Calculated properties

beta-trisilicon tetranitride (space group #176), C(N)–Oᵢ, +2 charge state, spin-1/2, at the N site with 3 Si neighbors at an average distance of 1.73 Å, near-C1 symmetry; HSE06; total carbon spin population 0.70 electrons; total nitrogen spin population 0.17 electrons; total oxygen spin population 0.05 electrons; total silicon spin population 0.08 electrons
gaseous HfEt; PBE0-D3(BJ); Hf-C bond length (central atom to ligand) 2.129 Å; IAO atomic charge at the Hf centre 0.30 e; Bader charge of the central Hf atom 0.52 e
substitutional N on the O site in amorphous In-Ga-O (In:Ga = 2:1), O site, d(Ga–O) = 1.92, 1.94 Å and d(In–O) = 2.06 Å in the defect-free cell; HSE06 (relaxed in HSE06) (remark: a learned potential made the glass; not checked against measurements, and a related check on crystals missed; the RPA puts such levels lower in energy; one site in one model; the glass itself moved as HSE06 relaxed it); (+/−) charge transition level below the CBM 0.05 eV
methylated amorphous SiO2 (a model of SiOCH), with 2.8 Si-CH3 and 1.4 OH per nm², reaction O-H* + TiCl4 → O-TiCl3* + HCl, 1.45 nm² cell; optB88-vdW//r2SCAN+rVV10 (remark: r2SCAN+rVV10 missed its lab check on barriers; one patch of a glass that a learned potential made; the slab may have a lower form); surface reaction barrier starting from the adsorbed state 0.55 eV; transition-state energy relative to the separated reactants -0.10 eV